Simulation summary

Ge(100)(2×1) with 0.5 ML OH and 0.5 ML H paired on each dimer, with OH confined to one side of the row, C atom (in C9H24HfN3; bonded to 3 H and C; one of 3 alike) of the adsorbed product of the step O-H* + Hf(NEtMe)4 → O-Hf(NEtMe)3* + HNEtMe, coverage = 0.78/nm2 / r2SCAN on r2SCAN+rVV10 geometries (remark: the product may have lower forms) / ground-state partial charge on C from Bader analysis: -0.06 e / Q_Bader of C (final state, incl. core-hole charge): -1.08 e / number of electrons gained by the adsorbate on core-hole formation from Bader analysis, which overestimates the charge transfer: 0.11 / spread of initial-state C 1s binding-energy shifts over like sites (maximum minus minimum): 0.47 eV
hydroxyl-covered wurtzite-type ZnO(0001) bearing 5.6 bridge-bonded OH groups per square nanometer, C atom (in C2H3O2; bonded to 3 H and C) of reacted acetic acid (split into C2H3O2 (on Zn) and H (on O)), coverage = 0.92/nm2 / r2SCAN on r2SCAN+rVV10 geometries (remark: the slab has an unscreened polarization field; other products may be lower) / ground-state partial charge on C from Bader analysis: 0.01 e / Q_Bader of C (final state, incl. core-hole charge): -1.10 e / number of electrons gained by the adsorbate on core-hole formation from Bader analysis, which overestimates the charge transfer: 0.14
bare Si(100), with buckled dimers (p(2×2)), C atom (in C2H5O; bonded to 2 H, O and C) of reacted Si(OEt)4 (split into C6H15O3Si (on Si) and C2H5O (on Si)), coverage 0.85 per nm² / r2SCAN on r2SCAN+rVV10 geometries (remark: other products may be lower) / ground-state partial charge on C from Bader analysis: 0.55 e / Q_Bader of C (final state, incl. core-hole charge): -0.56 e / number of electrons gained by the adsorbate on core-hole formation from Bader analysis, which overestimates the charge transfer: 0.19
half-monolayer (2×1) phase of O in triply coordinated sites on Mo(110), C atom (in CH3O; bonded to 3 H and O) of the adsorbed product of the step MeOH → OMe* + H* (MeOH dissociates at a bond to H), coverage = 0.89/nm2 / r2SCAN on r2SCAN+rVV10 geometries (remark: the product may have lower forms) / ground-state partial charge on C from Bader analysis: 0.41 e / Q_Bader of C (final state, incl. core-hole charge): -0.64 e / number of electrons gained by the adsorbate on core-hole formation from Bader analysis, which overestimates the charge transfer: 0.42
clean Cu(111) surface, C atom (bonded to 3 H and O; one of 3 alike) of intact adsorbed Si(nPr)(OMe)3, coverage = 0.67/nm2 / r2SCAN on r2SCAN+rVV10 geometries / ground-state partial charge on C from Bader analysis: 0.41 e / Q_Bader of C (final state, incl. core-hole charge): -0.65 e / number of electrons gained by the adsorbate on core-hole formation from Bader analysis, which overestimates the charge transfer: 0.35 / spread of initial-state C 1s binding-energy shifts over like sites (maximum minus minimum): 0.33 eV
α-cristobalite SiO2(101) with 4.9 single silanols per nm², C atom (in C3H9O3Si; bonded to 2 H, O and Si) of the adsorbed product of the step O-SiMe3* + O3 → O-SiMe2(CH2-OOOH)* (earlier: SiMe3(NMe2) binds at O-H and loses NMe2 as HNMe2), coverage 0.61 per nm² / r2SCAN on r2SCAN+rVV10 geometries (remark: the product may have lower forms) / ground-state partial charge on C from Bader analysis: -0.17 e / Q_Bader of C (final state, incl. core-hole charge): -0.82 e / number of electrons gained by the adsorbate on core-hole formation from Bader analysis, which overestimates the charge transfer: 0.08
amorphous Si3N4 with 4.3 NH2 and 4.3 NH per nm², C atom (in C9H10O2Ru; bonded to O and Ru, and to N of the surface) of reacted RuCpEt(CO)2 (inserted into a surface Si-N bond), coverage 0.86 per nm² / r2SCAN on r2SCAN+rVV10 geometries (remark: one small patch, and a learned potential made the glass; the surface is metastable, as it has a lower form; other products may be lower) / ground-state partial charge on C from Bader analysis: 1.10 e / Q_Bader of C (final state, incl. core-hole charge): 0.14 e / number of electrons gained by the adsorbate on core-hole formation from Bader analysis, which overestimates the charge transfer: 0.83
gaseous chlorotrimethylsilane (SiMe3Cl), C atom (bonded to 3 H and Si; one of 3 alike), single molecule in vacuum / r2SCAN on r2SCAN+rVV10 geometries / ground-state partial charge on C from Bader analysis: -0.79 e / Q_Bader of C (final state, incl. core-hole charge): -1.41 e